DFT results

MS0 gives Ti$_{8}$AlC$_{4}$ [I4/m] a density of states within about 0.4 eV of the Fermi level of 0.556 states/eV per atom.
hybrid DFT (HSE06) predicts that neutral interstitial C in Ti$_{8}$GaC$_{4}$ [I4/m] (26 atoms/cell) has a density of states within about 0.4 eV of the Fermi level of 0.357 states/eV per atom.
MS-PBEl predicts that neutral Cu on the Sn site in PdCuSn [I4/mmm] (30 atoms/cell) has a density of states within about 0.4 eV of the Fermi level of 0.405 states/eV per atom.
hybrid DFT (HSE06) gives Ti substituting for Mo in NbMoCN [P-6m2] (1 in 8) a density of states within about 0.4 eV of the Fermi level of 0.299 states/eV per atom.
rVV10 gives a Se substitutional on Te (site 1 of 6) in In$_{3}$SbTe$_{6}$ [P2$_{1}$/m] (substituted fraction x = 1/24) a density of states within about 0.4 eV of the Fermi level of 0.250 states/eV per atom.
BEEF-vdW predicts that SrPd$_{6}$Si$_{4}$ [P$\bar{6}$m2] has a density of states within about 0.4 eV of the Fermi level of 0.388 states/eV per atom.
hybrid DFT (HSE06) predicts that a neutral Mg vacancy in MgGa5 [C2/m] (36-atom cell) has a density of states within about 0.4 eV of the Fermi level of 0.323 states/eV per atom.
PBEsol+SOC gives a Fe substitutional on Cr in HfCrN [P4/nmm] (substituted fraction x = 1/8) (remark: doubtful) a density of states within about 0.4 eV of the Fermi level of 0.496 states/eV per atom, a net spin moment of the cell of 2.629 μB, a largest spin moment on one atom of 1.573 μB and a largest orbital moment on one atom, in size of 0.028 μB.
rev-vdW-DF2 gives a neutral S vacancy (site 4 of 8) in Hf$_{4}$ZrS$_{8}$Te$_{2}$ [P3m1] (45 atoms/cell) a density of states within about 0.4 eV of the Fermi level of 0.329 states/eV per atom.
MS0 gives a neutral Al vacancy (next to 4 Al, 6 Co and 4 Cu) in Co$_{3}$CuAl$_{2}$ [P4mm] (24 atoms/cell) a density of states within about 0.4 eV of the Fermi level of 0.529 states/eV per atom, a spin polarisation near the Fermi level of -30.98 % and a largest spin moment on one atom of 1.589 μB.
HSE12s predicts that a Si substitutional on Al (site 1 of 3) in AgAl$_{5}$ [P$\bar{3}$m1] (substituted fraction x = 1/20) has a density of states within about 0.4 eV of the Fermi level of 0.343 states/eV per atom.
r2SCAN+rVV10 gives TaNi6Zn [P-6m2] (remark: doubtful: the average over energy may be far from the value at the Fermi level itself, and can even change the other way) a density of states within about 0.4 eV of the Fermi level of 0.811 states/eV per atom.
DFT (LDA) predicts that Ti$_{2}$Pt$_{3}$Se$_{10}$ [C2/m] has a density of states within about 0.4 eV of the Fermi level of 0.316 states/eV per atom.
HISS predicts that neutral Co on the Si site in Fe$_{2}$Co$_{5}$Si [Pbam] (32 atoms/cell) has a density of states within about 0.4 eV of the Fermi level of 0.246 states/eV per atom, a spin polarisation near the Fermi level of -15.54 %, a net spin moment of the cell of 60.47 μB and a largest spin moment on one atom of 3.293 μB.
DFT (PBEsol) predicts that uraninite (UO$_{2}$) (remark: doubtful) has a density of states within about 0.4 eV of the Fermi level of 1.475 states/eV per atom and a spin polarisation near the Fermi level of 85.39 %.
DFT (r2SCAN) gives neutral In on the Ag site in SrAgIn$_{2}$ [Cmcm] (32 atoms/cell) a density of states within about 0.4 eV of the Fermi level of 0.344 states/eV per atom.
DFT (PBEsol) gives Mn$_{6}$Co$_{5}$Ge [Cmmm] a density of states within about 0.4 eV of the Fermi level of 0.725 states/eV per atom, a spin polarisation near the Fermi level of 54.49 % and a largest spin moment on one atom of 2.873 μB.
DFT (r2SCAN) predicts that a neutral Mg vacancy (next to 2 Al, 6 Ga and 4 Mg) in Mg$_{6}$Ga$_{5}$Al [Immm] (36 atoms/cell) has a density of states within about 0.4 eV of the Fermi level of 0.333 states/eV per atom.
DFT (r2SCAN) predicts that a neutral Fe vacancy (14-fold site) in Fe12B5Si [Immm] (36-atom cell) (remark: doubtful: the cells may differ in a second way, such as a distortion that only some of them made, so their differences needn't come from the stated change) has a density of states within about 0.4 eV of the Fermi level of 0.539 states/eV per atom, a spin polarisation near the Fermi level of -36.19 %, a net spin moment of the cell of 52.57 μB and a largest spin moment on one atom of 2.817 μB.
r2SCAN+D3(BJ)-ATM gives La$_{3}$Ag$_{3}$In [P$\bar{1}$] a density of states within about 0.4 eV of the Fermi level of 0.991 states/eV per atom.
DFT (LDA) gives a neutral Te vacancy (site 2 of 3) in a sheet of Mo$_{2}$SeTe$_{3}$ (36 atoms/cell) a density of states within about 0.4 eV of the Fermi level of 0.277 states/eV per atom.
hybrid DFT (HSE06) gives an Au substitutional on Ni (12-fold site) in ZrNi$_{12}$ [C2/m] (substituted fraction x = 1/24) a density of states within about 0.4 eV of the Fermi level of 0.296 states/eV per atom, a spin polarisation near the Fermi level of -5.46 %, a net spin moment of the cell of 17.53 μB and a largest spin moment on one atom of 0.924 μB.
hybrid DFT (HSE06) gives a neutral Ag vacancy in NiAgCu$_{5}$ [I4mm] (35 atoms/cell) a density of states within about 0.4 eV of the Fermi level of 0.298 states/eV per atom.
hybrid DFT (HSE06) gives Y2ScGa2 [P4/mbm] a density of states within about 0.4 eV of the Fermi level of 0.662 states/eV per atom.
DFT (LDA) predicts that Ga$_{3}$Bi$_{2}$SbSe$_{6}$Te$_{3}$ [P31m] has a density of states within about 0.4 eV of the Fermi level of 0.143 states/eV per atom.
rev-vdW-DF2 predicts that a neutral Pd vacancy (next to 4 Cu, 4 Pd and 4 Sn) in Pd$_{2}$CuSn [P4/mmm] (32 atoms/cell) has a density of states within about 0.4 eV of the Fermi level of 0.476 states/eV per atom.
hybrid DFT (HSE06) gives a neutral Sc vacancy (next to 2 S and 4 Se) in Sc$_{5}$Se$_{4}$S [I4/m] (30 atoms/cell) (remark: doubtful: the average over energy may be far from the value at the Fermi level itself, and can even change the other way) a density of states within about 0.4 eV of the Fermi level of 0.375 states/eV per atom.
optB88-vdW gives Mg3Y3Ir2Zn [P31m] a density of states within about 0.4 eV of the Fermi level of 0.643 states/eV per atom.
DFT (r2SCAN) predicts that Co substituting for Si in Ir2Si [Pnma] (1 in 8) has a density of states within about 0.4 eV of the Fermi level of 0.516 states/eV per atom, a spin polarisation near the Fermi level of -5.02 %, a net spin moment of the cell of 3.218 μB and a largest spin moment on one atom of 2.187 μB.
DFT (r2SCAN) gives Mn6Cu5AuGa6 [C2/m] (close pair) a density of states within about 0.4 eV of the Fermi level of 0.425 states/eV per atom, a spin polarisation near the Fermi level of -51.39 %, a net spin moment of the cell of 44.69 μB and a largest spin moment on one atom of 4.009 μB.
rVV10 gives neutral interstitial S in TaNbMo$_{2}$S$_{8}$ [Pmm2] (24 atoms/cell) a density of states within about 0.4 eV of the Fermi level of 0.227 states/eV per atom.
HSEsol predicts that neutral Mg on the Sb site (8-fold site) in MgLaSb$_{2}$ [P4/nmm] (32 atoms/cell) has a density of states within about 0.4 eV of the Fermi level of 0.424 states/eV per atom.